DFT results

With r²SCAN, we obtain for an O atom (neighbours Zn at 1.96 Å (which has 4 O), Zn at 1.99 Å (5 O), In at 2.08 Å (4 O), Zn at 2.16 Å (4 O); 3.14 Å from the defect) at an O vacancy holding one H (charge +1; as H on metal; the missing O was bonded to 2 In and 1 Ga; nearest metals Ga at 1.5 Å, In at 2.2 Å, In at 2.7 Å, Ga at 3.5 Å and Ga at 3.6 Å) in a-InGaZnO$_4$ (cooling rate 270 K/ps) (remark: such values missed their lab check; a learned potential made the glass) a ¹⁷O QCC (C_Q) of -3.25 MHz and an asymmetry η$_Q$ of the quadrupole coupling tensor of 0.65.